{"formula": "amorphous SiO2 surface with 4.1 OH groups per square nanometer", "case": "reaction O-H* + (O)2Ta(NMe2)3* → (O)3Ta(NMe2)2* + HNMe2 (later ligand exchange; following O-H* + Ta(NMe2)5 → O-Ta(NMe2)4* + HNMe2 and then O-H* + O-Ta(NMe2)4* → (O)2Ta(NMe2)3* + HNMe2; the grafted Ta is bonded to two O of the surface), 1.45 nm² supercell", "xc": "r2SCAN+rVV10", "remark": "one patch of a glass that a learned potential made", "zero-point correction to the activation barrier [eV]": -0.09, "zero-point correction to the reaction energy (to the separated products) [eV]": 0.04}
{"formula": "a-Si3N4 with coverages of 4.3 nm⁻² for F and 4.3 nm⁻² for NH", "case": "etch step (*N)3SiF + H(g) → (*N)2SiHF + *N• (H• breaking the Si-N back bond, from the Si side), reactive Si starting with F, N, N, N neighbours at 1.58, 1.73, 1.77, 1.80 Å, losing its 1.80 Å bond, 1.16 nm² simulation cell", "xc": "r2SCAN+rVV10", "remark": "one patch of a glass that a learned potential made; one site of one small amorphous model; the surface is metastable, as it has a lower form", "zero-point correction to the activation barrier (from the adsorbed state) [eV]": 0.03, "zero-point correction to the transition-state energy (relative to the separated reactants) [eV]": 0.14, "zero-point correction to the adsorption energy before reaction [eV]": 0.1}